| crystal | space group | theory | remark | energy relative to the composition-weighted average of Sn₂GeSi and Sn₂GePb in their P3m1 forms [meV/atom] |
|---|---|---|---|---|
| monoclinic Sn₄Ge₂PbSi | Pm | r²SCAN+rVV10 | doubtful: it includes the strain energy of another functional's geometry | -6.022 |